DFT results

Calculations on a sheet of CdI2-type FeBr<sub>2</sub> (1 layer) with LDA yield an electronic density of states near the Fermi level (within about 0.2 eV) of 1.004 states/eV per atom, a spin polarization ratio near the Fermi energy of -100 % and a maximum local spin moment of 3.340 μB.
Calculations on a sheet of CuSnO2 (P4mm) (2 layers) with PBE+D3(BJ) (remark: doubtful) yield an electronic density of states near the Fermi level (within about 0.2 eV) of 0.287 states/eV per atom.
Calculations on diamond-cubic Ge (Fd-3m) with PBE (remark: doubtful) yield an electronic density of states near the Fermi level (within about 0.2 eV) of 0.015 states/eV per atom.
With PBE, we obtain for CSi<sub>7</sub> (P3m1) an electronic density of states near the Fermi level (within about 0.2 eV) of 0.098 states/eV per atom.
Calculations on a sheet of 2H-NbSe2 (P63/mmc) (1 layer) with LDA yield an electronic density of states near the Fermi level (within about 0.2 eV) of 0.881 states/eV per atom.
Calculations on a sheet of Td-WTe<sub>2</sub> (1 layer) with PBE yield an electronic density of states near the Fermi level (within about 0.2 eV) of 0.169 states/eV per atom.
With PBE, we obtain for a (100) slab of Ru<sub>2</sub>IrCo (I4/mmm) (3.7 Å film) an electronic density of states near the Fermi level (within about 0.2 eV) of 2.030 states/eV per atom.
Calculations on the (110) surface of LiPd2Sn (Fm-3m) (4.4 Å film) with r2SCAN yield an electronic density of states near the Fermi level (within about 0.2 eV) of 0.418 states/eV per atom.